DFT results

1. MgLa4Ag2Zn (space group R-3m), +1% uniaxial strain along [0001], other dimensions held: LDA+SOC DOS near EF (about ±0.2 eV) 1.191 states/eV per atom